Relaxed structures from a DFT study of Sc on Si's site in Si2N2O (Cmc21)

They can include metastable forms and reference structures, such as a clean host or a free molecule. Learned potentials proposed many of the starting structures, and made any amorphous part.

A periodic cell (N64O32ScSi63, charge +1, net moment 2 μB), relaxed in HSE06:
160
Lattice="-4.4433 -8.2584 -9.7141 4.4433 8.2584 -9.7141 13.33 2.7528 0" pbc="T T T"
N 6.409 2.067 -17.764
N 1.911 -0.685 -17.693
N 11.356 2.089 -17.75
O 8.891 1.129 -17.244
O 13.318 3.902 -17.224
Si 1.559 0.849 -16.959
Si 7.321 0.824 -17
Si 10.462 0.828 -16.992
Si 11.735 3.593 -16.991
N 2.473 -2.077 -15.298
N 1.954 0.696 -15.302
N 6.958 0.68 -15.324
N 10.831 0.679 -15.322
N 2.552 3.439 -15.333
N 6.391 3.425 -15.35
N 11.346 3.433 -15.326
O 8.89 -1.163 -14.807
O -0.009 -1.117 -14.819
O 4.463 1.59 -14.787
O 8.877 4.391 -14.71
Si 1.562 -0.819 -14.555
Si 7.318 -0.838 -14.573
Si 10.464 -0.835 -14.571
Si 2.893 1.932 -14.564
Si 6.034 1.914 -14.577
Si 11.745 1.929 -14.571
Si 7.294 4.686 -14.634
Si 10.478 4.699 -14.547
N 2.494 -3.445 -12.881
N 6.33 -3.431 -12.91
N 1.947 -0.679 -12.892
N 6.935 -0.691 -12.899
N 10.844 -0.685 -12.899
N 2.507 2.085 -12.896
N 6.413 2.056 -12.89
N 11.384 2.064 -12.897
N 6.898 4.773 -12.919
N 10.923 4.827 -12.901
N 15.284 7.599 -12.923
O 9.266 6.89 -12.633
O 0.005 -4.396 -12.387
O 4.426 -1.582 -12.366
O 8.894 1.137 -12.373
O 4.454 3.92 -12.375
O 13.35 3.889 -12.357
Si 2.859 3.599 -12.153
Si 10.713 6.379 -12.192
Si -1.57 -4.686 -12.15
Si 1.578 -4.701 -12.136
Si 2.859 -1.929 -12.135
Si 5.993 -1.922 -12.141
Si 1.592 0.83 -12.139
Si 7.331 0.797 -12.131
Si 10.47 0.816 -12.14
Si 5.986 3.513 -12.11
Si 11.782 3.559 -12.139
Sc 7.518 6.677 -12.088
N -1.954 -4.863 -10.475
N 1.939 -4.828 -10.461
N 6.85 -4.828 -10.473
N 2.466 -2.071 -10.47
N 6.383 -2.072 -10.47
N 1.964 0.686 -10.472
N 6.944 0.67 -10.46
N 10.845 0.659 -10.47
N 2.514 3.446 -10.483
N 11.345 3.422 -10.479
N 10.915 6.198 -10.493
N 11.445 8.946 -10.476
N 15.302 8.932 -10.488
N 6.412 3.409 -10.444
N 6.759 6.1 -10.234
O 0.026 -6.697 -9.954
O -0.012 -1.117 -9.963
O 4.447 1.61 -9.966
O 8.873 4.514 -10.014
O 4.386 7.177 -9.953
O 4.412 -3.872 -9.938
O 8.889 -1.163 -9.947
O 13.366 7.108 -9.92
Si -1.543 -6.363 -9.723
Si 1.602 -6.349 -9.724
Si 2.842 -3.569 -9.709
Si 5.98 -3.564 -9.701
Si 1.562 -0.817 -9.721
Si 7.318 -0.847 -9.704
Si 10.464 -0.848 -9.715
Si 2.873 1.936 -9.727
Si 6.01 1.883 -9.681
Si 11.743 1.922 -9.713
Si 10.484 4.712 -9.742
Si 11.801 7.443 -9.703
Si 14.933 7.439 -9.713
Si 16.128 10.208 -9.709
Si 7.319 4.588 -9.593
Si 5.911 7.478 -9.613
N -1.955 -6.206 -8.054
N 1.942 -0.663 -8.054
N 2.492 2.098 -8.066
N 10.806 4.836 -8.061
N 2.481 -3.417 -8.033
N 6.375 -3.422 -8.032
N 6.932 -0.687 -8.036
N 10.844 -0.688 -8.045
N 6.382 2.05 -8.018
N 11.364 2.079 -8.048
N 11.371 7.582 -8.045
N 15.314 7.598 -8.046
N 7.003 4.75 -7.931
O 0.004 -4.385 -7.57
O 8.883 1.139 -7.554
O 13.309 3.922 -7.571
O 4.435 -1.599 -7.481
O 4.46 3.899 -7.529
O 8.863 6.675 -7.537
Si -1.563 -4.688 -7.302
Si 1.571 -4.686 -7.312
Si 2.854 -1.902 -7.286
Si 6.012 -1.917 -7.261
Si 7.322 0.812 -7.274
Si 10.454 0.826 -7.296
Si 1.556 0.86 -7.329
Si 2.882 3.591 -7.289
Si 11.741 3.595 -7.305
Si 10.441 6.345 -7.294
Si 6.008 3.54 -7.224
Si 7.308 6.316 -7.241
N 1.937 0.717 -5.673
N 6.422 -2.062 -5.595
N 2.46 -2.049 -5.603
N 6.964 0.673 -5.6
N 10.813 0.702 -5.62
N 2.513 3.441 -5.618
N 6.362 3.407 -5.561
N 11.358 3.463 -5.633
N 10.814 6.2 -5.622
O -0.049 -1.135 -5.303
O 8.952 -1.184 -5.244
O 4.44 1.57 -5.068
O 8.859 4.362 -5.125
Si 1.482 -0.769 -4.936
Si 7.414 -0.831 -4.879
Si 10.491 -0.821 -4.891
Si 2.865 1.922 -4.871
Si 11.748 1.954 -4.899
Si 10.425 4.691 -4.871
Si 6.014 1.886 -4.823
Si 7.293 4.664 -4.838
N 1.664 -0.556 -3.286
N 7.288 -0.688 -3.173
N 6.413 2.038 -3.16
N 2.466 2.08 -3.199
N 11.48 2.095 -3.2
O 8.975 1.316 -2.651
Si 1.461 0.9 -2.455
O 13.254 4.126 -2.492
Si 7.436 0.858 -2.426
Si 10.517 0.866 -2.45
Si 11.714 3.623 -2.416
N 2.028 0.59 -0.802

A periodic cell (N64O32ScSi63, net moment 1 μB), relaxed in HSE06:
160
Lattice="-4.4433 -8.2584 -9.7141 4.4433 8.2584 -9.7141 13.33 2.7528 0" pbc="T T T"
N 6.409 2.068 -17.766
N 1.888 -0.675 -17.681
N 11.36 2.09 -17.747
O 8.89 1.13 -17.24
O 13.305 3.936 -17.203
Si 1.546 0.844 -16.967
Si 7.319 0.823 -17.001
Si 10.464 0.831 -16.994
Si 11.733 3.594 -16.987
N 6.395 3.426 -15.352
N 2.474 -2.074 -15.307
N 1.947 0.704 -15.302
N 6.954 0.682 -15.324
N 10.833 0.679 -15.323
N 2.548 3.445 -15.333
N 11.337 3.43 -15.324
O 8.889 -1.157 -14.804
O -0.009 -1.115 -14.813
O 4.461 1.598 -14.792
O 8.875 4.392 -14.714
Si 1.566 -0.817 -14.566
Si 7.315 -0.835 -14.572
Si 10.464 -0.833 -14.571
Si 2.889 1.935 -14.568
Si 6.032 1.92 -14.572
Si 11.745 1.93 -14.57
Si 7.291 4.692 -14.627
Si 10.473 4.698 -14.542
N 2.494 -3.445 -12.888
N 6.32 -3.432 -12.907
N 1.952 -0.679 -12.898
N 6.934 -0.691 -12.898
N 10.846 -0.68 -12.9
N 2.51 2.087 -12.898
N 6.407 2.059 -12.888
N 11.386 2.064 -12.894
N 6.891 4.774 -12.923
N 10.93 4.821 -12.9
N 15.284 7.601 -12.92
O 9.247 6.85 -12.656
O 0.005 -4.396 -12.39
O 4.426 -1.579 -12.364
O 8.892 1.135 -12.377
O 4.453 3.92 -12.385
O 13.358 3.885 -12.368
Si 2.864 3.601 -12.153
Si 10.686 6.37 -12.189
Si -1.573 -4.686 -12.149
Si 1.579 -4.701 -12.141
Si 2.859 -1.93 -12.142
Si 5.994 -1.922 -12.14
Si 1.599 0.829 -12.145
Si 7.326 0.803 -12.129
Si 10.468 0.82 -12.139
Si 5.988 3.522 -12.091
Si 11.791 3.559 -12.135
Sc 7.495 6.68 -12.032
N -1.95 -4.851 -10.475
N 1.94 -4.831 -10.465
N 6.853 -4.831 -10.472
N 2.468 -2.073 -10.475
N 6.384 -2.076 -10.469
N 1.967 0.685 -10.476
N 6.943 0.664 -10.459
N 10.842 0.666 -10.469
N 2.51 3.444 -10.484
N 11.378 3.427 -10.473
N 10.894 6.187 -10.487
N 11.43 8.94 -10.475
N 15.314 8.935 -10.483
N 6.413 3.408 -10.441
N 6.896 6.157 -10.218
O -0.007 -1.132 -9.957
O 4.453 1.607 -9.963
O 8.886 4.377 -9.981
O 0.016 -6.684 -9.948
O 4.411 -3.874 -9.942
O 8.889 -1.162 -9.943
O 13.36 7.116 -9.926
O 4.409 7.195 -9.933
Si -1.564 -6.368 -9.728
Si 1.59 -6.351 -9.724
Si 2.841 -3.572 -9.713
Si 5.981 -3.571 -9.702
Si 1.566 -0.819 -9.724
Si 7.316 -0.847 -9.704
Si 10.465 -0.845 -9.715
Si 2.881 1.935 -9.729
Si 6.024 1.9 -9.689
Si 11.749 1.924 -9.712
Si 10.461 4.689 -9.738
Si 11.787 7.433 -9.705
Si 14.931 7.442 -9.715
Si 16.167 10.208 -9.705
Si 7.315 4.66 -9.632
Si 5.98 7.42 -9.639
N -1.965 -6.2 -8.054
N 1.946 -0.663 -8.058
N 2.49 2.098 -8.069
N 10.812 4.839 -8.057
N 2.478 -3.418 -8.037
N 6.363 -3.426 -8.031
N 6.931 -0.692 -8.035
N 10.846 -0.682 -8.045
N 6.378 2.045 -8.016
N 11.364 2.081 -8.047
N 11.371 7.581 -8.043
N 15.309 7.596 -8.046
N 6.995 4.757 -7.943
O 0.002 -4.385 -7.565
O 13.311 3.917 -7.569
O 4.432 -1.601 -7.477
O 8.88 1.133 -7.546
O 4.458 3.891 -7.525
O 8.863 6.679 -7.517
Si -1.568 -4.69 -7.304
Si 1.57 -4.687 -7.311
Si 2.85 -1.904 -7.284
Si 6.01 -1.92 -7.261
Si 7.315 0.811 -7.275
Si 10.453 0.828 -7.295
Si 1.558 0.858 -7.329
Si 2.883 3.59 -7.29
Si 11.74 3.598 -7.304
Si 7.294 6.324 -7.268
Si 10.434 6.343 -7.293
Si 6.017 3.548 -7.241
N 1.941 0.716 -5.676
N 6.423 -2.067 -5.596
N 2.451 -2.05 -5.607
N 6.957 0.67 -5.599
N 10.812 0.705 -5.618
N 2.507 3.44 -5.62
N 6.362 3.408 -5.569
N 11.357 3.465 -5.631
N 10.817 6.199 -5.619
O -0.05 -1.131 -5.309
O 8.947 -1.178 -5.232
O 4.436 1.576 -5.063
O 8.858 4.361 -5.125
Si 1.483 -0.766 -4.925
Si 7.404 -0.833 -4.872
Si 10.489 -0.818 -4.887
Si 2.86 1.922 -4.866
Si 11.75 1.956 -4.898
Si 7.29 4.671 -4.851
Si 10.423 4.692 -4.87
Si 6.012 1.891 -4.828
N 1.648 -0.547 -3.284
N 7.27 -0.693 -3.168
N 6.415 2.038 -3.164
N 2.456 2.087 -3.201
N 11.473 2.097 -3.201
O 8.971 1.304 -2.639
O 13.244 4.143 -2.513
Si 1.452 0.9 -2.444
Si 7.427 0.851 -2.423
Si 10.519 0.868 -2.441
Si 11.715 3.625 -2.414
N 2.003 0.615 -0.804

A periodic cell (N64O32ScSi63, charge -1), relaxed in HSE06:
160
Lattice="-4.4433 -8.2584 -9.7141 4.4433 8.2584 -9.7141 13.33 2.7528 0" pbc="T T T"
N 6.413 2.065 -17.771
N 1.904 -0.668 -17.692
N 11.367 2.089 -17.747
O 8.892 1.127 -17.238
O 13.313 3.936 -17.218
Si 1.554 0.846 -16.975
Si 7.318 0.822 -16.998
Si 10.467 0.831 -16.995
Si 11.743 3.594 -16.988
N 6.408 3.404 -15.353
N 2.477 -2.07 -15.313
N 1.935 0.705 -15.305
N 6.946 0.669 -15.326
N 10.835 0.682 -15.324
N 2.553 3.448 -15.33
N 11.365 3.438 -15.321
O 8.893 4.413 -14.86
O 8.895 -1.156 -14.807
O -0.009 -1.13 -14.803
O 4.449 1.583 -14.821
Si 1.566 -0.816 -14.569
Si 7.318 -0.84 -14.571
Si 10.469 -0.83 -14.57
Si 2.888 1.933 -14.569
Si 6.021 1.912 -14.567
Si 11.746 1.935 -14.569
Si 7.301 4.665 -14.568
Si 10.458 4.702 -14.565
N 2.498 -3.44 -12.893
N 6.32 -3.443 -12.904
N 1.948 -0.678 -12.899
N 6.947 -0.711 -12.897
N 10.852 -0.669 -12.9
N 6.352 2.01 -12.884
N 2.497 2.084 -12.901
N 11.37 2.076 -12.897
N 6.973 4.695 -12.934
N 10.885 4.836 -12.906
N 15.294 7.597 -12.914
O 9.233 6.957 -12.589
O 0.014 -4.387 -12.39
O 4.43 -1.583 -12.362
O 8.878 1.127 -12.379
O 4.458 3.884 -12.367
O 13.34 3.889 -12.377
Si 10.652 6.395 -12.187
Si -1.566 -4.676 -12.147
Si 1.587 -4.699 -12.143
Si 2.86 -1.927 -12.143
Si 5.999 -1.929 -12.14
Si 1.583 0.833 -12.146
Si 7.304 0.802 -12.138
Si 10.454 0.829 -12.141
Si 2.888 3.591 -12.149
Si 6.044 3.555 -12.141
Si 11.765 3.579 -12.145
Sc 7.452 6.497 -12.138
N -1.936 -4.829 -10.471
N 1.951 -4.83 -10.469
N 6.868 -4.833 -10.471
N 2.469 -2.074 -10.476
N 6.391 -2.08 -10.47
N 1.955 0.684 -10.476
N 6.939 0.661 -10.462
N 10.835 0.677 -10.47
N 2.504 3.436 -10.481
N 11.376 3.433 -10.477
N 10.903 6.184 -10.489
N 11.428 8.94 -10.479
N 15.325 8.934 -10.479
N 6.406 3.41 -10.45
N 6.922 6.174 -10.238
O -0.007 -1.135 -9.952
O 8.889 4.371 -9.958
O 0.014 -6.666 -9.947
O 4.42 -3.873 -9.944
O 8.894 -1.158 -9.937
O 4.447 1.59 -9.948
O 13.362 7.127 -9.925
O 4.426 7.185 -9.928
Si -1.566 -6.351 -9.723
Si 1.591 -6.349 -9.726
Si 2.848 -3.571 -9.708
Si 5.991 -3.575 -9.702
Si 1.568 -0.822 -9.718
Si 7.317 -0.842 -9.707
Si 10.469 -0.835 -9.713
Si 2.879 1.93 -9.726
Si 6.021 1.913 -9.705
Si 11.748 1.931 -9.717
Si 7.307 4.663 -9.655
Si 10.459 4.693 -9.736
Si 6.006 7.433 -9.661
Si 11.786 7.433 -9.709
Si 14.936 7.439 -9.716
Si 16.187 10.204 -9.704
N 1.955 -0.671 -8.054
N 2.486 2.093 -8.065
N 10.824 4.84 -8.057
N -1.956 -6.189 -8.047
N 2.485 -3.422 -8.037
N 6.373 -3.426 -8.032
N 6.936 -0.69 -8.038
N 10.856 -0.676 -8.043
N 6.381 2.047 -8.024
N 11.365 2.084 -8.049
N 6.986 4.766 -7.957
N 11.375 7.579 -8.045
N 15.311 7.594 -8.044
O 0.015 -4.38 -7.562
O 13.319 3.909 -7.561
O 4.439 -1.598 -7.486
O 8.885 1.133 -7.543
O 4.456 3.886 -7.522
O 8.87 6.673 -7.511
Si -1.554 -4.683 -7.298
Si 1.585 -4.691 -7.296
Si 2.859 -1.916 -7.262
Si 6.013 -1.919 -7.262
Si 1.567 0.846 -7.319
Si 7.316 0.815 -7.281
Si 10.458 0.831 -7.291
Si 2.882 3.585 -7.288
Si 6.021 3.55 -7.252
Si 11.746 3.597 -7.302
Si 7.296 6.326 -7.279
Si 10.442 6.341 -7.292
N 1.95 0.71 -5.668
N 2.461 -2.061 -5.596
N 6.441 -2.059 -5.602
N 6.964 0.674 -5.603
N 10.822 0.706 -5.616
N 2.51 3.44 -5.617
N 6.369 3.412 -5.577
N 11.36 3.46 -5.629
N 10.826 6.191 -5.619
O -0.04 -1.125 -5.307
O 8.958 -1.168 -5.231
O 4.443 1.586 -5.064
O 8.862 4.364 -5.126
Si 1.499 -0.782 -4.906
Si 7.414 -0.829 -4.873
Si 10.501 -0.816 -4.88
Si 2.863 1.919 -4.858
Si 11.763 1.954 -4.894
Si 7.293 4.675 -4.857
Si 10.428 4.687 -4.868
Si 6.019 1.895 -4.833
N 1.661 -0.537 -3.272
N 7.277 -0.695 -3.171
N 6.427 2.044 -3.17
N 2.464 2.1 -3.195
N 11.48 2.094 -3.198
O 8.978 1.298 -2.633
O 13.256 4.144 -2.526
Si 7.431 0.848 -2.426
Si 1.473 0.897 -2.437
Si 10.529 0.862 -2.438
Si 11.732 3.622 -2.414
N 1.968 0.662 -0.776

A periodic cell (N64O32ScSi63, charge +1, net moment 2 μB), relaxed in DD-r2SCAN (31.1% exact exchange):
160
Lattice="-4.4162 -8.2106 -9.6588 4.4162 8.2106 -9.6588 13.2486 2.7369 0" pbc="T T T"
N 6.367 2.052 -17.657
N 1.893 -0.685 -17.588
N 11.292 2.071 -17.646
O 8.837 1.121 -17.149
O 13.236 3.879 -17.129
Si 1.548 0.842 -16.859
Si 7.277 0.818 -16.9
Si 10.397 0.82 -16.894
Si 11.664 3.569 -16.893
N 6.348 3.409 -15.253
N 2.463 -2.067 -15.207
N 1.937 0.691 -15.211
N 6.922 0.677 -15.232
N 10.76 0.673 -15.232
N 2.543 3.419 -15.243
N 11.282 3.411 -15.236
O 8.835 -1.163 -14.725
O -0.008 -1.116 -14.737
O 4.438 1.576 -14.708
O 8.824 4.363 -14.624
Si 1.552 -0.818 -14.47
Si 7.273 -0.837 -14.489
Si 10.398 -0.834 -14.487
Si 2.879 1.918 -14.48
Si 5.997 1.901 -14.49
Si 11.674 1.913 -14.487
Si 7.254 4.662 -14.548
Si 10.415 4.668 -14.463
N 2.484 -3.431 -12.804
N 6.283 -3.416 -12.834
N 1.93 -0.68 -12.815
N 6.898 -0.693 -12.823
N 10.772 -0.687 -12.823
N 6.368 2.04 -12.811
N 11.321 2.046 -12.82
N 2.502 2.069 -12.82
N 6.866 4.754 -12.831
N 10.854 4.793 -12.824
N 15.187 7.551 -12.847
O 9.218 6.85 -12.588
O 0.005 -4.374 -12.319
O 4.398 -1.573 -12.296
O 8.839 1.129 -12.305
O 4.431 3.905 -12.31
O 13.271 3.866 -12.29
Si -1.561 -4.663 -12.08
Si 1.568 -4.677 -12.065
Si 2.842 -1.92 -12.064
Si 5.955 -1.913 -12.07
Si 1.584 0.825 -12.069
Si 7.286 0.791 -12.06
Si 10.405 0.809 -12.07
Si 11.714 3.535 -12.068
Si 2.847 3.578 -12.083
Si 10.649 6.34 -12.126
Si 5.948 3.487 -12.034
Sc 7.483 6.679 -12.004
N -1.936 -4.838 -10.413
N 1.921 -4.801 -10.397
N 6.809 -4.802 -10.41
N 2.455 -2.059 -10.407
N 6.339 -2.063 -10.408
N 1.946 0.683 -10.41
N 6.908 0.662 -10.396
N 10.774 0.654 -10.408
N 2.507 3.426 -10.421
N 6.363 3.384 -10.378
N 11.282 3.403 -10.417
N 10.835 6.166 -10.433
N 11.384 8.895 -10.412
N 15.199 8.879 -10.426
N 6.72 6.059 -10.165
O 8.817 4.48 -9.955
O 0.028 -6.667 -9.898
O 4.383 -3.854 -9.882
O 8.836 -1.164 -9.892
O -0.012 -1.115 -9.908
O 4.42 1.591 -9.91
O 4.356 7.127 -9.9
O 13.283 7.056 -9.865
Si -1.531 -6.332 -9.667
Si 1.593 -6.315 -9.665
Si 2.824 -3.551 -9.651
Si 1.551 -0.815 -9.664
Si 10.4 -0.849 -9.658
Si 2.857 1.921 -9.67
Si 11.672 1.907 -9.657
Si 10.417 4.681 -9.687
Si 14.839 7.39 -9.658
Si 16.027 10.144 -9.653
Si 5.94 -3.548 -9.643
Si 7.275 -0.848 -9.647
Si 5.973 1.863 -9.624
Si 5.865 7.437 -9.551
Si 11.728 7.397 -9.647
Si 7.275 4.543 -9.533
N -1.938 -6.176 -8.006
N 2.47 -3.401 -7.982
N 6.329 -3.408 -7.983
N 1.925 -0.663 -8.005
N 6.895 -0.689 -7.988
N 10.774 -0.689 -7.996
N 6.337 2.032 -7.968
N 2.482 2.081 -8.017
N 11.298 2.063 -8
N 10.735 4.805 -8.014
N 11.305 7.535 -7.997
N 15.215 7.548 -7.998
N 6.964 4.717 -7.882
O 0.005 -4.362 -7.528
O 8.828 1.13 -7.513
O 4.432 3.875 -7.488
O 13.227 3.899 -7.531
O 8.806 6.633 -7.5
O 4.408 -1.59 -7.436
Si -1.552 -4.663 -7.259
Si 1.562 -4.66 -7.265
Si 10.389 0.819 -7.254
Si 1.544 0.854 -7.286
Si 11.669 3.573 -7.264
Si 10.375 6.306 -7.252
Si 2.837 -1.891 -7.242
Si 5.975 -1.908 -7.218
Si 7.278 0.803 -7.231
Si 5.969 3.515 -7.18
Si 2.865 3.569 -7.246
Si 7.262 6.277 -7.197
N 6.382 -2.052 -5.56
N 2.448 -2.036 -5.566
N 1.918 0.712 -5.638
N 6.927 0.667 -5.565
N 10.741 0.698 -5.586
N 2.503 3.42 -5.584
N 11.292 3.444 -5.599
N 10.74 6.164 -5.587
N 6.316 3.385 -5.525
O -0.051 -1.132 -5.282
O 8.899 -1.182 -5.217
O 8.803 4.331 -5.1
O 4.412 1.555 -5.04
Si 1.468 -0.767 -4.906
Si 10.428 -0.82 -4.863
Si 11.677 1.94 -4.872
Si 7.372 -0.831 -4.849
Si 2.848 1.907 -4.842
Si 5.976 1.87 -4.793
Si 7.249 4.633 -4.808
Si 10.358 4.66 -4.843
N 1.634 -0.556 -3.264
N 7.254 -0.689 -3.152
N 2.455 2.062 -3.179
N 11.417 2.079 -3.18
N 6.369 2.019 -3.138
O 8.923 1.311 -2.64
O 13.169 4.11 -2.472
Si 1.445 0.895 -2.441
Si 7.395 0.851 -2.411
Si 10.454 0.86 -2.436
Si 11.641 3.601 -2.4
N 2.018 0.579 -0.8

A periodic cell (N64O32ScSi63, net moment 1 μB), relaxed in DD-r2SCAN (31.1% exact exchange):
160
Lattice="-4.4162 -8.2106 -9.6588 4.4162 8.2106 -9.6588 13.2486 2.7369 0" pbc="T T T"
N 6.367 2.052 -17.66
N 1.87 -0.679 -17.576
N 11.294 2.073 -17.642
O 8.836 1.121 -17.144
O 13.223 3.912 -17.107
Si 1.535 0.836 -16.868
Si 7.275 0.815 -16.901
Si 10.4 0.822 -16.896
Si 11.661 3.57 -16.889
N 6.352 3.408 -15.258
N 2.464 -2.064 -15.216
N 1.931 0.698 -15.212
N 6.918 0.678 -15.232
N 10.762 0.673 -15.232
N 2.54 3.423 -15.244
N 11.274 3.408 -15.233
O 8.835 -1.157 -14.722
O -0.008 -1.114 -14.731
O 4.436 1.583 -14.712
O 8.822 4.364 -14.631
Si 1.556 -0.816 -14.481
Si 7.271 -0.835 -14.487
Si 10.4 -0.833 -14.486
Si 2.875 1.92 -14.484
Si 5.996 1.906 -14.485
Si 11.675 1.914 -14.485
Si 7.251 4.666 -14.544
Si 10.41 4.666 -14.458
N 2.484 -3.431 -12.811
N 6.275 -3.418 -12.831
N 1.935 -0.68 -12.822
N 6.898 -0.692 -12.821
N 10.775 -0.682 -12.823
N 6.363 2.042 -12.809
N 11.323 2.046 -12.817
N 2.504 2.071 -12.821
N 6.863 4.749 -12.84
N 10.859 4.788 -12.823
N 15.189 7.553 -12.844
O 9.198 6.815 -12.598
O 0.006 -4.375 -12.322
O 4.399 -1.571 -12.294
O 8.838 1.126 -12.307
O 4.431 3.902 -12.318
O 13.278 3.863 -12.301
Si -1.562 -4.664 -12.079
Si 1.569 -4.678 -12.07
Si 2.842 -1.922 -12.071
Si 5.956 -1.914 -12.069
Si 1.59 0.823 -12.075
Si 7.282 0.796 -12.058
Si 10.404 0.812 -12.069
Si 11.721 3.536 -12.065
Si 2.853 3.579 -12.083
Si 10.623 6.331 -12.121
Si 5.952 3.497 -12.016
Sc 7.456 6.671 -11.948
N -1.932 -4.828 -10.413
N 1.923 -4.804 -10.402
N 6.81 -4.805 -10.41
N 2.456 -2.062 -10.412
N 6.34 -2.066 -10.406
N 1.95 0.68 -10.414
N 6.908 0.656 -10.396
N 10.772 0.659 -10.406
N 2.504 3.423 -10.422
N 6.369 3.383 -10.376
N 11.314 3.406 -10.411
N 10.819 6.153 -10.426
N 11.37 8.888 -10.412
N 15.215 8.882 -10.421
N 6.85 6.113 -10.154
O 0.019 -6.654 -9.893
O 4.382 -3.856 -9.886
O 8.836 -1.163 -9.888
O -0.007 -1.13 -9.903
O 4.427 1.589 -9.907
O 8.831 4.346 -9.927
O 13.279 7.066 -9.87
O 4.379 7.153 -9.877
Si -1.55 -6.338 -9.672
Si 1.583 -6.318 -9.666
Si 2.823 -3.554 -9.655
Si 1.555 -0.817 -9.668
Si 10.402 -0.846 -9.658
Si 2.866 1.92 -9.672
Si 11.677 1.908 -9.656
Si 10.396 4.659 -9.682
Si 14.84 7.393 -9.659
Si 5.941 -3.555 -9.644
Si 7.274 -0.848 -9.647
Si 5.987 1.881 -9.63
Si 7.271 4.625 -9.574
Si 5.939 7.371 -9.58
Si 11.717 7.386 -9.649
Si 16.065 10.145 -9.648
N -1.948 -6.172 -8.007
N 2.467 -3.402 -7.987
N 6.318 -3.412 -7.982
N 1.929 -0.663 -8.01
N 6.895 -0.695 -7.986
N 10.776 -0.685 -7.996
N 6.334 2.025 -7.966
N 2.48 2.081 -8.02
N 11.299 2.064 -7.999
N 10.741 4.807 -8.01
N 11.306 7.532 -7.995
N 15.212 7.546 -7.998
N 6.959 4.722 -7.893
O 0.003 -4.364 -7.525
O 8.827 1.123 -7.505
O 4.432 3.867 -7.485
O 13.23 3.894 -7.528
O 8.807 6.64 -7.477
O 4.405 -1.591 -7.434
Si -1.556 -4.667 -7.262
Si 1.561 -4.662 -7.265
Si 10.389 0.82 -7.252
Si 1.548 0.851 -7.287
Si 11.668 3.576 -7.262
Si 10.369 6.305 -7.25
Si 2.833 -1.893 -7.241
Si 5.973 -1.912 -7.217
Si 7.272 0.802 -7.231
Si 5.981 3.523 -7.197
Si 2.867 3.567 -7.247
Si 7.25 6.284 -7.224
N 6.383 -2.057 -5.561
N 2.439 -2.037 -5.571
N 1.923 0.711 -5.641
N 6.922 0.663 -5.563
N 10.741 0.7 -5.583
N 2.499 3.419 -5.585
N 11.293 3.444 -5.596
N 10.745 6.163 -5.584
N 6.318 3.386 -5.533
O -0.051 -1.128 -5.289
O 8.895 -1.177 -5.205
O 8.804 4.33 -5.099
O 4.41 1.56 -5.036
Si 1.469 -0.765 -4.895
Si 10.427 -0.817 -4.859
Si 11.679 1.941 -4.87
Si 7.364 -0.833 -4.843
Si 2.844 1.906 -4.838
Si 5.975 1.874 -4.798
Si 7.246 4.638 -4.821
Si 10.357 4.661 -4.841
N 1.619 -0.547 -3.263
N 2.445 2.069 -3.18
N 11.412 2.081 -3.18
N 7.237 -0.695 -3.146
N 6.372 2.019 -3.142
O 8.919 1.297 -2.628
O 13.161 4.126 -2.49
Si 7.387 0.844 -2.408
Si 1.437 0.894 -2.431
Si 10.457 0.86 -2.427
Si 11.643 3.603 -2.398
N 1.995 0.602 -0.801
